FeB-type TiSi (Pnma), (110) surface, 9.5 Å film
functional: HSE06
computed band gap E_g: 0.00 eV
measured: bulk TiSi (Pnma): band gap = 0 eV (metallic, no gap)

D022 vanadium trialuminide (I4/mmm), substitutional tin impurity at the aluminum site (Sn(Al)) (site 2 of 2), 1 in 27
functional: PBEsol+DMFT
largest paramagnetic-state d-shell local moment at long times: 0.157 μ_B
largest instantaneous d-electron local moment: 1.859 μ_B